DFT results

SevenNet-0 (machine-learned potential) run on F₅H₃Ti₄ (#215) (remark: doubtful: the cell and its end members may not have kept one structure) finished: energy of mixing from TiH2 and TiF2 in the Fm-3m structure = 178.3 meV/atom